short-circuited NiSi2(111)/AlN(0001)/NiSi2(111) capacitor with a wurtzite film and Si-terminated electrodes, 8 cation monolayers, fluorite-structured NiSi2 epitaxially strained to the film, atomically sharp interfaces, single domain | RPBE on r2SCAN+rVV10 geometries (remark: the same calculation in r2SCAN+rVV10 missed its lab check; the electrode is strained by up to 5.8%; an electrode reconstructed; includes any change in the interface's bonding) | change in electron barrier height on polarisation reversal (pointing away from the electrode minus towards it): -0.94 eV
polar Pca2_1 ZrO2(001) slab between the Ta faces of two TaN(111) electrodes shorted together, abrupt monodomain MFM stack, ferroelectric of 8 cation layers, rs-TaN strained to its lattice, P with respect to cubic fluorite | LDA on r2SCAN+rVV10 geometries (remark: the same calculation in r2SCAN+rVV10 missed its lab check; an electrode reconstructed; includes any change in the interface's bonding) | change in electron barrier height on polarisation reversal (pointing away from the electrode minus towards it): -0.51 eV
MFM capacitor of tetragonal (P4mm) KNbO3 (001) with its VN(001) top and bottom electrodes shorted, 17 cation planes thick, ending in NbO2, rock-salt VN strained to fit the film, abrupt single-domain model | RPBE on r2SCAN+rVV10 geometries (remark: the same calculation in r2SCAN+rVV10 missed its lab check; sensitive to the k-mesh; carriers spilled into the film in r2SCAN+rVV10, so barriers and fields reflect a pinned band edge, not the interface; includes any change in the interface's bonding) | change in electron barrier height on polarisation reversal (pointing away from the electrode minus towards it): 0.03 eV
tetragonal KNbO3(001) thin film (space group P4mm) with platinum (001) top and bottom electrodes shorted together, 17 cation planes thick, ending in KO, fcc Pt strained to fit the film, abrupt single-domain model | spin-polarized r2SCAN+rVV10 on geometries relaxed without spin (remark: the same calculation in r2SCAN+rVV10 missed its lab check; includes any change in the interface's bonding) | change in electron barrier height on polarisation reversal (pointing away from the electrode minus towards it): 0.87 eV
short-circuited TiB2(0001)/Al0.75Sc0.25N(0001)/TiB2(0001) capacitor with a wurtzite film and B-terminated electrodes, 8 cation layers, cation-ordered alloy with the minority species in zigzag chains, AlB2-structured TiB2 strained into lattice match with the film, sharp-interface monodomain model | PBEsol with a finer k-mesh on r2SCAN+rVV10 geometries (remark: the same calculation in r2SCAN+rVV10 missed its lab check; the electrode is strained by up to 6.8%; includes any change in the interface's bonding) | change in electron barrier height on polarisation reversal (pointing away from the electrode minus towards it): -1.19 eV
zero-bias MIM junction of FE Hf0.5Zr0.5O2(001) (Pca2_1) with Mo(110) on both sides, 8 cation planes thick, ordered alloy, bcc Mo strained to fit the film, abrupt single-domain model, polarization counted from cubic fluorite, with 1/2 O removed for each outermost cation at its top interface, at the top electrode | PBEsol with a finer k-mesh on r2SCAN+rVV10 geometries (remark: the same calculation in r2SCAN+rVV10 missed its lab check; includes any change in the interface's bonding) | change in electron barrier height on polarisation reversal (pointing away from the electrode minus towards it): 0.45 eV
short-circuited MoN(0001)/AlN(0001)/MoN(0001) capacitor with a wurtzite film and Mo-terminated electrodes, 8 cation layers thick, NiAs-type MoN strained to match the film, abrupt interfaces, single domain | RPBE on r2SCAN+rVV10 geometries (remark: the same calculation in r2SCAN+rVV10 missed its lab check; includes any change in the interface's bonding) | change in electron barrier height on polarisation reversal (pointing away from the electrode minus towards it): -0.65 eV
a shorted capacitor of polar (Pca21) Hf0.5Zr0.5O2 (111) between Ru(0001) electrodes, 6 cation planes thick, ordered alloy, hcp Ru strained to fit the film, abrupt single-domain model, polarization counted from cubic fluorite, with Y in place of all the outermost cations and 1/2 O removed for each outermost cation at its top interface, at the top electrode | r2SCAN+rVV10 (remark: this method missed its lab check; includes any change in the interface's bonding) | change in electron barrier height on polarisation reversal (pointing away from the electrode minus towards it): 0.48 eV | electron barrier change ΔΦ_n upon switching, scaled to the thick-film limit (polarization away from the electrode minus toward it): 0.50 eV | effective screening length λ: 0.069 angstrom
polar Pca2_1 Hf0.5Zr0.5O2(001) slab between the Ti faces of two TiN(111) electrodes shorted together, 8 cation planes thick, ordered alloy, rock-salt TiN strained to fit the film, abrupt single-domain model, polarization counted from cubic fluorite, with 1/2 O removed for each outermost cation at its top interface, at the bottom electrode | RPBE on r2SCAN+rVV10 geometries (remark: the same calculation in r2SCAN+rVV10 missed its lab check; includes any change in the interface's bonding) | change in electron barrier height on polarisation reversal (pointing away from the electrode minus towards it): 0.30 eV
zero-bias MIM junction of FE ZrO2(001) (Pca2_1) with Al(111) on both sides, 8 cation layers thick, fcc Al strained to match the film, abrupt interfaces, single domain, polarization referenced to cubic fluorite | RPBE on r2SCAN+rVV10 geometries (remark: the same calculation in r2SCAN+rVV10 missed its lab check; the electrode is strained by up to 6.5%; includes any change in the interface's bonding) | change in electron barrier height on polarisation reversal (pointing away from the electrode minus towards it): -0.07 eV
a shorted capacitor of wurtzite Al0.67Sc0.33N (0001) between Al(111) electrodes, 8 cation planes thick, ordered alloy with zigzag chains of the rarer cation, fcc Al strained to fit the film, abrupt single-domain model, with 2/3 N added for each outermost cation at its top interface, at the top electrode | LDA on r2SCAN+rVV10 geometries (remark: the same calculation in r2SCAN+rVV10 missed its lab check; an electrode reconstructed; includes any change in the interface's bonding) | change in electron barrier height on polarisation reversal (pointing away from the electrode minus towards it): -0.01 eV
a shorted capacitor of wurtzite Al0.75Sc0.25N (0001) between Zr-ended ZrN(111) electrodes, 8 cation planes thick, ordered alloy with zigzag chains of the rarer cation, rock-salt ZrN strained to fit the film, abrupt single-domain model | TASK on r2SCAN+rVV10 geometries (remark: the same calculation in r2SCAN+rVV10 missed its lab check; a band edge is near the Fermi level in r2SCAN+rVV10, so carriers may spill into the film; includes any change in the interface's bonding) | change in electron barrier height on polarisation reversal (pointing away from the electrode minus towards it): -1.39 eV
short-circuited thin-film capacitor of (001)-oriented P4mm PbZr0.5Ti0.5O3 contacted by the IrO2 planes of two SrIrO3(001) electrodes, 17 cation planes thick, ending in PbO, ordered alloy, cubic perovskite SrIrO3 strained to fit the film, abrupt single-domain model | LDA on r2SCAN+rVV10 geometries (remark: the same calculation in r2SCAN+rVV10 missed its lab check; sensitive to spin; includes any change in the interface's bonding) | change in electron barrier height on polarisation reversal (pointing away from the electrode minus towards it): 1.10 eV
zero-bias MIM junction of FE Hf0.5Zr0.5O2(001) (Pca2_1) with W(110) on both sides, 8 cation monolayers of ordered alloy strained +2% biaxially, misfit taken up by straining the bcc W, atomically abrupt interfaces, no domain walls, polarization referred to the cubic fluorite structure | PBEsol with a finer k-mesh on r2SCAN+rVV10 geometries (remark: the same calculation in r2SCAN+rVV10 missed its lab check; includes any change in the interface's bonding) | change in electron barrier height on polarisation reversal (pointing away from the electrode minus towards it): -0.32 eV
polar Pca2_1 HfO2(001) slab between the Nb faces of two NbN(111) electrodes shorted together, abrupt monodomain MFM stack, ferroelectric of 8 cation layers, rs-NbN strained to its lattice, P with respect to cubic fluorite | LDA on r2SCAN+rVV10 geometries (remark: the same calculation in r2SCAN+rVV10 missed its lab check; includes any change in the interface's bonding) | change in electron barrier height on polarisation reversal (pointing away from the electrode minus towards it): -0.61 eV
a shorted capacitor of polar (Pca21) HfO2 (001) between NiO2-ended LaNiO3(001) electrodes, 8 cation planes thick, cubic perovskite LaNiO3 strained to fit the film, abrupt single-domain model, polarization counted from cubic fluorite | RPBE on r2SCAN+rVV10 geometries (remark: the same calculation in r2SCAN+rVV10 missed its lab check; the electrode is strained by up to 6.6%; an electrode reconstructed; a band edge is near the Fermi level in r2SCAN+rVV10, so carriers may spill into the film; includes any change in the interface's bonding) | change in electron barrier height on polarisation reversal (pointing away from the electrode minus towards it): 0.25 eV
a shorted capacitor of tetragonal (P4mm) PbTiO3 (001) between Pt(001) electrodes, 9 cation planes thick, ending in PbO, fcc Pt strained to fit the film, abrupt single-domain model | PBEsol on r2SCAN+rVV10 geometries (remark: the same calculation in r2SCAN+rVV10 missed its lab check; the film is so thin that its interfaces distort its middle; includes any change in the interface's bonding) | change in electron barrier height on polarisation reversal (pointing away from the electrode minus towards it): 0.24 eV
short-circuited metal-insulator-metal stack (metal: Pt(111), insulator: wurtzite Al0.67Sc0.33N(0001)), 8 cation planes thick, ordered alloy with zigzag chains of the rarer cation, fcc Pt strained to fit the film, abrupt single-domain model, with 1/3 H added for each outermost cation at its top interface, at the top electrode | PBEsol on r2SCAN+rVV10 geometries (remark: the same calculation in r2SCAN+rVV10 missed its lab check; includes any change in the interface's bonding) | change in electron barrier height on polarisation reversal (pointing away from the electrode minus towards it): -0.11 eV
short-circuited Ru(0001)/wurtzite AlN(0001)/Ru(0001) capacitor, 6 cation planes thick, hcp Ru strained to fit the film, abrupt single-domain model | PBEsol on r2SCAN+rVV10 geometries (remark: the same calculation in r2SCAN+rVV10 missed its lab check; the film is so thin that its interfaces distort its middle; sensitive to the k-mesh; includes any change in the interface's bonding) | change in electron barrier height on polarisation reversal (pointing away from the electrode minus towards it): -0.18 eV
polar Pca2_1 Hf0.5Zr0.5O2(001) slab between the C faces of two TiC(111) electrodes shorted together, 8 cation planes thick, ordered alloy, rock-salt TiC strained to fit the film, single domain, polarization counted from cubic fluorite | TASK on r2SCAN+rVV10 geometries (remark: the same calculation in r2SCAN+rVV10 missed its lab check; an electrode reconstructed; an interface reacted; includes any change in the interface's bonding) | change in electron barrier height on polarisation reversal (pointing away from the electrode minus towards it): -0.23 eV
w-Al0.67Sc0.33N(0001) capacitor with RuO2-terminated SrRuO3(001) electrodes under short-circuit boundary conditions, 8 cation planes thick, ordered alloy with zigzag chains of the rarer cation, cubic perovskite SrRuO3 strained to fit the film, single domain | PBEsol on r2SCAN+rVV10 geometries (remark: the same calculation in r2SCAN+rVV10 missed its lab check; the electrode is strained by up to 6.2%; an electrode reconstructed; an interface reacted; a band edge is near the Fermi level in r2SCAN+rVV10, so carriers may spill into the film; includes any change in the interface's bonding) | change in electron barrier height on polarisation reversal (pointing away from the electrode minus towards it): 1.23 eV
polar Pca2_1 ZrO2(001) slab between the B faces of two ZrB2(0001) electrodes shorted together, 8-cation-layer monodomain film, abrupt interfaces, AlB2-type ZrB2 electrodes strained to match, cubic fluorite as the polarization reference | LDA on r2SCAN+rVV10 geometries (remark: the same calculation in r2SCAN+rVV10 missed its lab check; includes any change in the interface's bonding) | change in electron barrier height on polarisation reversal (pointing away from the electrode minus towards it): -0.11 eV
a shorted capacitor of wurtzite Zn0.67Mg0.33O (0001) between Al(111) electrodes, 8 cation planes thick, ordered alloy with zigzag chains of the rarer cation, fcc Al strained to fit the film, single domain | PBEsol on r2SCAN+rVV10 geometries (remark: the same calculation in r2SCAN+rVV10 missed its lab check; an electrode reconstructed; an interface reacted; carriers spilled into the film in r2SCAN+rVV10, so barriers and fields reflect a pinned band edge, not the interface; includes any change in the interface's bonding) | change in electron barrier height on polarisation reversal (pointing away from the electrode minus towards it): 0.05 eV
short-circuited IrAl(001)/Al0.67Sc0.33N(0001)/IrAl(001) capacitor with a wurtzite film and Al-terminated electrodes, 8 cation layers, cation-ordered alloy with the minority species in zigzag chains, CsCl-structured IrAl strained into lattice match with the film, sharp-interface monodomain model | PBEsol with a finer k-mesh on r2SCAN+rVV10 geometries (remark: the same calculation in r2SCAN+rVV10 missed its lab check; the electrode is strained by up to 5.7%; a band edge may be pinned at the Fermi level; includes any change in the interface's bonding) | change in electron barrier height on polarisation reversal (pointing away from the electrode minus towards it): -1.10 eV